We ran SCAN+rVV10 on Cr5Ir (P4/mmm) (at 4 GPa) (remark: doubtful) and found that its DOS within ~0.2 eV of E<sub>F</sub> is 0.611 states/eV per atom, its electron spin polarization in an energy window around E<sub>F</sub> is 67.53 % and its maximum local spin moment is 2.320 Bohr magnetons. When rhombohedral Ga1 Mg2 Ni1 O6 (R3) (-0.5% (0001) biaxial strain) is calculated with GAM, the DOS within ~0.2 eV of E<sub>F</sub> is 0.552 states/eV per atom, the electron spin polarization in an energy window around E<sub>F</sub> is -87.22 % and the maximum local spin moment is 0.202 Bohr magnetons. When trigonal Hf1 Sn1 Ta1 Te6 (P3m1) (uniaxially strained by +2% along [11-20]) is calculated with LDA, the DOS within ~0.2 eV of E<sub>F</sub> is 0.521 states/eV per atom. We ran r2SCAN on trigonal Nb1 Ta1 Zr1 (P3m1) (-3.6% (0001) biaxial strain) and found that its DOS within ~0.2 eV of E<sub>F</sub> is 1.194 states/eV per atom, its average Fermi velocity is 3.218 10⁵ m/s, its strain energy is 35.27 meV per atom and its average of the two in-plane principal stresses (tension taken as positive) is -7.740 GPa. When rhombohedral Cd4 Se4 Sn1 Te1 (R3m) (cell parameters taken from SnGe<sub>4</sub>Se<sub>4</sub>Te) is calculated with rev-vdW-DF2, the DOS within ~0.2 eV of E<sub>F</sub> is 0.147 states/eV per atom. We ran MS-PBEl on Sc5Ag4Zn (P4/mmm) (-4.5% uniaxial strain along [110]) and found that its DOS within ~0.2 eV of E<sub>F</sub> is 0.703 states/eV per atom. When orthorhombic Pu (Fddd) is calculated with LDA+SOC (remark: doubtful: it relaxed to a cell whose proportions differ from the given one's by over 8%), the DOS within ~0.2 eV of E<sub>F</sub> is 1.835 states/eV per atom and the average Fermi velocity is 1.964 10⁵ m/s. When cubic C1 W1 (Fm-3m) is calculated with MS1, the DOS within ~0.2 eV of E<sub>F</sub> is 0.526 states/eV per atom, the average Fermi velocity is 7.478 10⁵ m/s and the E − E(WC-type) is 508.4 meV per atom. We ran PBEsol on tetragonal Mo1 Pt5 (P4/mmm) (cell parameters taken from CrPt<sub>5</sub>) and found that its DOS within ~0.2 eV of E<sub>F</sub> is 1.145 states/eV per atom. When rhombohedral Ru4 Ta3 Zn1 (R-3m) is calculated with r2SCAN+SOC, the DOS within ~0.2 eV of E<sub>F</sub> is 0.530 states/eV per atom. When monoclinic Ag4 Au5 Zn1 (P2/m) (uniaxially strained by +1% along [100]) is calculated with r2SCAN+SOC, the DOS within ~0.2 eV of E<sub>F</sub> is 0.267 states/eV per atom. We ran vdW-DF-cx on rhombohedral Au1 La1 S1 Te1 (R-3m) and found that its DOS within ~0.2 eV of E<sub>F</sub> is 0.024 states/eV per atom. We ran LDA on hexagonal Co1 Hg1 S2 (P6<sub>3</sub>/mmc) and found that its DOS within ~0.2 eV of E<sub>F</sub> is 0.527 states/eV per atom. We ran PBEsol on hexagonal Ge1 Mn1 Ni1 (P6<sub>3</sub>/mmc) and found that its DOS within ~0.2 eV of E<sub>F</sub> is 0.673 states/eV per atom, its electron spin polarization in an energy window around E<sub>F</sub> is -12.96 %, its maximum local spin moment is 2.586 Bohr magnetons, its spin-orbit-induced magnetic anisotropy energy (positive for an easy axis) is 0.018 meV per atom, its volumetric magnetocrystalline anisotropy K<sub>mc</sub> (positive for easy axis, negative for easy plane) is 0.240 MJ/m³ and its orbital magnetic moment of the most magnetic element is 0.012 Bohr magnetons. We ran r2SCAN on ScPtAuCu (Pmmm) (+0.75% biaxial strain in the (001) plane) and found that its DOS within ~0.2 eV of E<sub>F</sub> is 0.634 states/eV per atom, its average Fermi velocity is 4.091 10⁵ m/s, its strain energy is 0.442 meV per atom and its average of the two in-plane principal stresses (tension taken as positive) is 0.989 GPa. When W4Mo3 (R-3m) (+1.2% biaxial strain in the (0001) plane) is calculated with r2SCAN, the DOS within ~0.2 eV of E<sub>F</sub> is 0.462 states/eV per atom, the strain energy is 6.851 meV per atom and the average of the two in-plane principal stresses (tension taken as positive) is 5.774 GPa. We ran SCAN on cubic Cr2 Ru1 (Fd-3m) (P = 4.5 GPa) and found that its DOS within ~0.2 eV of E<sub>F</sub> is 0.715 states/eV per atom. When tetragonal B1 V2 (I4/mcm) is calculated with PBEsol, the DOS within ~0.2 eV of E<sub>F</sub> is 0.609 states/eV per atom. When tetragonal Hf1 Te1 (P4/nmm) (+3.6% (001) biaxial strain) is calculated with r2SCAN+D3(BJ), the DOS within ~0.2 eV of E<sub>F</sub> is 0.535 states/eV per atom, the average Fermi velocity is 3.118 10⁵ m/s, the strain energy is 40.75 meV per atom and the average of the two in-plane principal stresses (tension taken as positive) is 7.048 GPa. When tetragonal Ti5 V2 (I4/mmm) is calculated with PBEsol, the DOS within ~0.2 eV of E<sub>F</sub> is 1.694 states/eV per atom. When orthorhombic B1 Ir1 (Cmcm) (+1.5% (010) biaxial strain) is calculated with r2SCAN, the DOS within ~0.2 eV of E<sub>F</sub> is 0.102 states/eV per atom, the strain energy is 9.321 meV per atom and the average of the two in-plane principal stresses (tension taken as positive) is 8.428 GPa. When cubic In1 Ni4 Zr1 (F-43m) is calculated with PBEsol, the DOS within ~0.2 eV of E<sub>F</sub> is 0.851 states/eV per atom. We ran PBEsol on Co3Ag2Cu2 (I4mm) and found that its DOS within ~0.2 eV of E<sub>F</sub> is 0.914 states/eV per atom, its electron spin polarization in an energy window around E<sub>F</sub> is -65.98 % and its maximum local spin moment is 1.663 Bohr magnetons. When LaCoZn3 (Pm-3m) (at 15 GPa) is calculated with PBEsol+U+SOC, the DOS within ~0.2 eV of E<sub>F</sub> is 0.771 states/eV per atom and the maximum local spin moment is 0.002 Bohr magnetons.